DFT results

When a freestanding (111)-oriented ZrO2 thin film 6 cation layers thick, cut from the ferroelectric orthorhombic Pca2_1 phase (polar axis c, with 1 × (OH⁻ added on the positive face and H⁺ added on the negative face), doped with 1 Ge for Zr per 46 Å² cell, dopants in the outermost cation layer at the polarization's positive face) is calculated with LDA on r2SCAN+rVV10 geometries (remark: not checked against measurements), the ΔE_sol(Ge) (rutile GeO2 in, monoclinic ZrO2 out) is 0.431 eV per Ge.